DFT results

Q: What does LAK on r2SCAN geometries give for a Zn atom (bonded to 4 O; 3.05 Å from the defect) at interstitial H (charge +1; as a hydroxyl; nearest metals Zn at 2.5 Å, In at 2.5 Å, Ga at 2.6 Å, Zn at 2.7 Å and Zn at 3.0 Å) in amorphous In-Ga-Zn oxide (In:Ga:Zn = 5:1:6) (remark: such values missed their lab check; a learned potential made the glass; includes a lasting rearrangement of the glass)?
A: The quadrupole coupling C_Q of ⁶⁷Zn is 14.9 MHz.

Task: estimate the HSE06 on r2SCAN geometries result for a Zn atom (bonded to 4 O; 3.70 Å from the defect) at an O vacancy holding one H (charge -1; as H on metal; the missing O was bonded to 1 Ga and 2 Zn; nearest metals Zn at 1.6 Å, Ga at 1.7 Å, Zn at 2.1 Å, Zn at 2.8 Å and Zn at 3.7 Å) in InGaZnO4 (amorphous, low density, 5.24 g/cm³) (remark: such values missed their lab check; a learned potential made the glass; it may ionize in a larger cell; metals trap two of the electrons, and in HSE06 such forms are almost never as stable as charge +1).
Answer: quadrupole coupling C_Q of ⁶⁷Zn 24.5 MHz

Q: What does LAK on r2SCAN geometries give for a Zn atom (bonded to 4 O at 1.92 to 2.12 Å) in amorphous In-Zn-O with In:Zn = 1:1 (defect-free, quenched sample 4) (remark: such values missed their lab check; a learned potential made the glass)?
A: The quadrupole coupling C_Q of ⁶⁷Zn is 23.6 MHz.

Task: estimate the r2SCAN with semicore states result for a Zn atom (bonded to 4 O at 1.92 to 2.02 Å) in amorphous In-Zn-O with In:Zn = 1:5 (defect-free, quenched sample 1) (remark: such values missed their lab check; a learned potential made the glass).
Answer: quadrupole coupling C_Q of ⁶⁷Zn -18.2 MHz

Q: What does HSE06 on r2SCAN geometries give for a Zn atom (bonded to 4 O; 3.03 Å from the defect) at interstitial H (charge +1; as a hydroxyl; nearest metals Zn at 2.2 Å, Zn at 2.3 Å, In at 2.7 Å, In at 2.8 Å and Zn at 2.9 Å) in amorphous In-Zn-O with In:Zn = 1:3 (remark: such values missed their lab check; a learned potential made the glass)?
A: The quadrupole coupling C_Q of ⁶⁷Zn is 22.5 MHz.

Q: What does HSE06 on r2SCAN geometries give for a Zn atom (bonded to 4 O; 3.60 Å from the defect) at interstitial H (charge -1; as H on metal; nearest metals Zn at 1.6 Å, Zn at 1.6 Å, In at 2.7 Å, Zn at 3.1 Å and Zn at 3.2 Å) in non-crystalline In–Ga–Zn oxide with [In]:[Ga]:[Zn] = 1:3:6 (remark: such values missed their lab check; a learned potential made the glass; usually not the lowest form at this charge; includes a lasting rearrangement of the glass)?
A: The quadrupole coupling C_Q of ⁶⁷Zn is -18.2 MHz.

Q: What does LAK on r2SCAN geometries give for a Zn atom (bonded to 4 O at 1.92 to 2.02 Å) in amorphous Ga-Zn-O with Ga:Zn = 1:1 (defect-free, quenched sample 2) (remark: such values missed their lab check; a learned potential made the glass)?
A: The quadrupole coupling C_Q of ⁶⁷Zn is -12.3 MHz.

Q: What does LAK on r2SCAN geometries give for a Zn atom (neighbours O at 1.94, 1.99 and 2.01 Å; H at 1.67 Å; nearest metal Zn at 2.76 Å; 1.67 Å from the defect) at interstitial H (charge -1; as H on metal; nearest metals Zn at 1.7 Å, Zn at 1.7 Å, In at 2.8 Å, Ga at 3.0 Å and Zn at 3.4 Å) in non-crystalline In–Ga–Zn oxide with [In]:[Ga]:[Zn] = 1:1:4 (remark: such values missed their lab check; a learned potential made the glass; usually not the lowest form at this charge; the sign means little, as η is near 1)?
A: The quadrupole coupling C_Q of ⁶⁷Zn is 10.1 MHz and the field-gradient asymmetry η is 0.93.

Task: estimate the HSE06 on r2SCAN geometries result for a Zn atom (bonded to 4 O; 3.94 Å from the defect) at an O vacancy holding one H (charge -1; as H on metal; the missing O was bonded to 2 In and 2 Zn; nearest metals Ga at 1.6 Å, In at 1.6 Å, Zn at 2.1 Å, Ga at 3.2 Å and Zn at 3.4 Å) in non-crystalline In–Ga–Zn oxide with [In]:[Ga]:[Zn] = 3:1:1 (remark: such values missed their lab check; a learned potential made the glass; it may ionize in a larger cell; metals trap two of the electrons, and in HSE06 such forms are almost never as stable as charge +1; the sign means little, as η is near 1).
Answer: quadrupole coupling C_Q of ⁶⁷Zn -13.0 MHz

Task: estimate the DFT (r2SCAN) result for a Zn atom (bonded to 4 O; 2.79 Å from the defect) at interstitial H (charge -1; as H on metal; nearest metals Zn at 1.6 Å, Zn at 2.7 Å, Zn at 2.8 Å, Zn at 3.0 Å and Zn at 3.2 Å) in amorphous Ga-Zn-O with Ga:Zn = 1:5 (remark: such values missed their lab check; a learned potential made the glass; usually not the lowest form at this charge; includes a lasting rearrangement of the glass).
Answer: quadrupole coupling C_Q of ⁶⁷Zn 18.3 MHz and field-gradient asymmetry η 0.59

Task: estimate the r2SCAN with semicore states result for a Zn atom (bonded to 5 O at 2.01 to 2.40 Å) in non-crystalline In–Ga–Zn oxide with [In]:[Ga]:[Zn] = 1:1:2 (defect-free, quenched sample 2) (remark: such values missed their lab check; a learned potential made the glass).
Answer: quadrupole coupling C_Q of ⁶⁷Zn 6.7 MHz

Q: What does HSE06 on r2SCAN geometries give for a Zn atom (bonded to 5 O; 3.91 Å from the defect) at interstitial H (charge +1; as a hydroxyl; nearest metals In at 2.7 Å, Ga at 2.7 Å, In at 2.7 Å, In at 2.8 Å and In at 2.9 Å) in non-crystalline In–Ga–Zn oxide with [In]:[Ga]:[Zn] = 4:1:1 (remark: such values missed their lab check; a learned potential made the glass)?
A: The quadrupole coupling C_Q of ⁶⁷Zn is 26.7 MHz.

Task: estimate the LAK on r2SCAN geometries result for a Zn atom (bonded to 4 O; 3.27 Å from the defect) at interstitial H (charge -1; as a hydroxyl; nearest metals Ga at 2.4 Å, Zn at 2.6 Å, In at 3.0 Å, Ga at 3.1 Å and Zn at 3.3 Å) in non-crystalline In–Ga–Zn oxide with [In]:[Ga]:[Zn] = 1:3:2 (remark: such values missed their lab check; a learned potential made the glass; metals trap two of the electrons, and in HSE06 such forms are almost never as stable as charge +1; includes a lasting rearrangement of the glass).
Answer: quadrupole coupling C_Q of ⁶⁷Zn 22.9 MHz

Task: estimate the LAK on r2SCAN geometries result for a Zn atom (bonded to 4 O at 1.89 to 2.12 Å) in amorphous In-Zn-O with In:Zn = 1:2 (defect-free, quenched sample 2) (remark: such values missed their lab check; a learned potential made the glass).
Answer: quadrupole coupling C_Q of ⁶⁷Zn -27.7 MHz

Q: What does DFT (r2SCAN) give for a Zn atom (bonded to 4 O at 1.90 to 2.06 Å) in non-crystalline In–Ga–Zn oxide with [In]:[Ga]:[Zn] = 2:1:2 (defect-free, quenched sample 4) (remark: such values missed their lab check; a learned potential made the glass)?
A: The quadrupole coupling C_Q of ⁶⁷Zn is 19.9 MHz and the field-gradient asymmetry η is 0.56.

Task: estimate the HSE06 on r2SCAN geometries result for a Zn atom (bonded to 4 O; 3.72 Å from the defect) at an O vacancy (charge 0; the missing O was bonded to 4 Zn; nearest metals Zn at 1.5 Å, Zn at 1.5 Å, Zn at 1.8 Å, Ga at 2.9 Å and Zn at 3.0 Å) in amorphous Ga-Zn oxide (Ga:Zn = 1:2) (remark: such values missed their lab check; a learned potential made the glass).
Answer: quadrupole coupling C_Q of ⁶⁷Zn -9.0 MHz

Task: estimate the LAK on r2SCAN geometries result for a Zn atom (bonded to 4 O at 1.89 to 2.09 Å) in non-crystalline In–Ga–Zn oxide with [In]:[Ga]:[Zn] = 4:2:3 (defect-free, quenched sample 6) (remark: such values missed their lab check; a learned potential made the glass).
Answer: quadrupole coupling C_Q of ⁶⁷Zn 20.1 MHz